| crystal | system | method | remark | result |
|---|---|---|---|---|
| reaction of H2O2 with Si(GeH3)(OSiH3)3 in water to give H2O and Si(OGeH3)(OSiH3)3 | in pure water, 1 M undissociated molecules, continuum solvation only | ωB97M-V/SMD//B3LYP-D4 | checked against only a few measurements | ΔrG(25 °C) -474.0 kJ/mol; electronic energy of reaction -489.7 kJ/mol |
| the aqueous reaction HF + Si(OH)3(OP(O)(OH)2) → H3PO4 + SiF(OH)3 | undissociated molecules at 1 mol/L in pure water, no explicit solvent | DLPNO-CCSD(T)/CBS//B3LYP-D4 plus ωB97M-V/SMD solvation | checked against only a few measurements; the continuum hydrates HF too weakly | ΔrG(25 °C) -40.9 kJ/mol |